Computed values

amorphous HfO₂ with 6.7 OH/nm², methoxo(methyl)bis(methylcyclopentadienyl)hafnium adsorbed on a full inhibitor layer of ethanol (bound by EtOH + OH* → C2H5O* + H2O; 5.9 per nm²), less one molecule per cell,, 1.19 nm² cell | optB88-vdW//r2SCAN+rVV10 (remark: not checked against measurements; one patch of a glass that a learned potential made) | adsorption energy of the intact molecule, negative when bound: -1.23 eV
amorphous SiO₂ with 4.1 OH/nm², Co(CO)3(NO) adsorbed, 1.45 nm² cell | transition-state theory on rev-vdW-DF2//r2SCAN+rVV10 (remark: not checked against measurements; one patch of a glass that a learned potential made; the slab has a lower form) | lg(k_des/s⁻¹), molecular desorption, T = 150 °C: 12.0